formula; symmetry; functional; ⁷Li NQR frequency [MHz]; ⁷Li QCC [MHz]
Li₆Mg₃N₄; P3m1; DFT-r2SCAN; 0.383; 0.766
LiHF₂ (lithium hydrogen fluoride); R3̄m; DFT-r2SCAN; 0.000; 0.000